Computed values

At the ωB97X-D3(BJ) level, gaseous Ta(OMe)3⁻ (doublet, anion of: trimethoxotantalum) (remark: the ion is at best metastable) shows a zero-point energy of 3.338 eV.
According to ωB97X-D3(BJ), gaseous TaF⁻ (quartet, anion of: tantalum monofluoride) has a zero-point energy of 0.033 eV and a harmonic wavenumber of 533 cm-1.
According to ωB97X-D3(BJ), gaseous MnH(CO)4⁺ (quartet, cation of: tetracarbonylhydridomanganese) (remark: a ground state's spin is unsure) has a zero-point energy of 1.021 eV.
According to ωB97X-D3(BJ), gaseous ZnHI (name: hydridoiodozinc) has a zero-point energy of 0.192 eV.